DFT results

* Si dangling bond (backed by two Ge and one Si) with added F near the interface of HfO2/SiO2 on Si0.75Ge0.25(001) strained to Si, Si₀.₇₅Ge₀.₂₅ side of interface 4, the lower (001) face of Si₀.₇₅Ge₀.₂₅ against SiO₂, 0.6 Å in: r²SCAN (remark: one site in one model; the site was built around H, so may be tight; a lower structure may be missing; not checked against measurements) binding energy (positive if bound) relative to interstitial F 6.5 Å into the Si0.75Ge0.25 (Fermi level at the VBM of Si0.75Ge0.25) 2.46 eV, binding energy (positive if bound) relative to interstitial F 6.5 Å into the Si0.75Ge0.25 (Fermi level at mid-gap of Si0.75Ge0.25) 2.74 eV, binding energy (positive if bound) relative to interstitial F 6.5 Å into the Si0.75Ge0.25 (Fermi level at the CBM of Si0.75Ge0.25) 2.39 eV